First-principles data

ordered Hf0.5Zr0.5O2 in No. 7, Sc-Ta pair (Sc_Hf–Ta_Hf), polar orthorhombic phase, Hf and Zr in alternate (001) planes, charge +1, spin 1/2, about C1 symmetry, nucleus: O with 1 Sc at 2.16 Å, 1 Hf at 2.25 Å and 1 Zr at 2.27 Å, with the most spin
functional: r2SCAN on HSE06 geometries
CQ(¹⁷O): -11.8 MHz
spin density integrated over the atom's Voronoi cell: 0.703 electrons

ZrSiO4 in No. 141, Al-H pair (Al_Si–H_i), charge -1, spin 1/2, about C1 symmetry, nucleus: O with 1 Si at 1.61 Å and 2 Zr at 2.17 to 2.19 Å, 2.17 Å from the atom with the most spin
functional: hybrid DFT (HSE06)
remark: this charge is never the stable one; the sign means little, as η is near 1
CQ(¹⁷O): -2.78 MHz
asymmetry parameter η: 0.92

HfSiO4 in I41/amd, Al on Si's site next to Si on Hf's site, charge -2, spin 1/2, about C1 symmetry, nucleus: O with 1 Si at 1.67 Å, 1 Al at 1.75 Å and 1 Hf at 2.22 Å, 1.67 Å from the atom with the most spin
functional: r2SCAN on HSE06 geometries
CQ(¹⁷O): -3.45 MHz
spin density integrated over the atom's Voronoi cell: 0.049 electrons

alpha-quartz SiO2, Zr-O pair (Zr_Si–O_i), charge +1, spin 1/2, about C1 symmetry, nucleus: O with 1 Si at 1.61 Å and 1 Zr at 1.92 Å, 2.63 Å from the atom with the most spin
functional: r2SCAN on HSE06 geometries
CQ(¹⁷O): -2.44 MHz
spin density integrated over the atom's Voronoi cell: 0.026 electrons

hexagonal GeO2, Y-vacancy pair (Y_Ge–V_O), charge 0, spin 1/2, about C1 symmetry, nucleus: O with 2 Ge at 1.74 to 1.76 Å, 3.36 Å from the atom with the most spin
functional: r2SCAN on HSE06 geometries
remark: this charge is never the stable one
CQ(¹⁷O): -7.26 MHz
spin density integrated over the atom's Voronoi cell: 0.021 electrons

MgO, N-vacancy pair (N_O–V_Mg), charge -1, spin 1, about C2v symmetry, nucleus: O with 6 Mg at 2.09 to 2.15 Å, 2.97 Å from the atom with the most spin, mean of 4 alike
functional: r2SCAN on HSE06 geometries
CQ(¹⁷O): 0.49 MHz
spin density integrated over the atom's Voronoi cell: 0.029 electrons

m-HfO2, In-Zr pair (In_Hf–Zr_Hf), charge 0, spin 1/2, about C1 symmetry, nucleus: O with 3 Hf at 2.16 to 2.25 Å and 1 In at 2.21 Å, 2.62 Å from the atom with the most spin
functional: r2SCAN on HSE06 geometries
CQ(¹⁷O): -1.27 MHz
spin density integrated over the atom's Voronoi cell: 0.023 electrons

monoclinic ZrO2 in No. 14, Sr-vacancy pair (Sr_Zr–V_O), charge +1, spin 1/2, on the O site with 3 Zr at a mean 2.09 Å, about C1 symmetry, nucleus: O with 3 Zr at 2.17 to 2.34 Å and 1 O at 2.24 Å, with the most spin
functional: r2SCAN on HSE06 geometries
remark: this charge is never the stable one
CQ(¹⁷O): -11.6 MHz
spin density integrated over the atom's Voronoi cell: 0.670 electrons

alpha-Al2O3 in No. 167, Mn-for-Al substitution (Mn_Al), charge +1, spin 3/2, about C3 symmetry, nucleus: O with 3 Al at 1.88 to 2.02 Å and 1 Mn at 1.92 Å, 1.92 Å from the atom with the most spin, mean of 3 alike
functional: DD-PBE0 on HSE06 geometries
remark: the sign means little, as η is near 1
CQ(¹⁷O): -3.49 MHz

anatase TiO2 in No. 141, Cr-for-Ti substitution (Cr_Ti), charge +1, spin 1/2, about Cs symmetry, nucleus: O with 3 Ti at 1.92 to 2.00 Å, 4.1 Å from the atom with the most spin, mean of 2 alike
functional: r2SCAN on HSE06 geometries
CQ(¹⁷O): -0.98 MHz
spin density integrated over the atom's Voronoi cell: -0.003 electrons

β-Ga2O3 in C2/m, Li on Ga's site, charge +1, spin 3/2, on the Ga site with 4 O at a mean 1.84 Å, about Cs symmetry, nucleus: O with 2 Ga at 1.89 to 2.01 Å and 1 Li at 1.92 Å, 2.98 Å from the atom with the most spin, mean of 2 alike
functional: r2SCAN on HSE06 geometries
remark: the ground state is unsure
CQ(¹⁷O): -10.6 MHz
spin density integrated over the atom's Voronoi cell: 0.744 electrons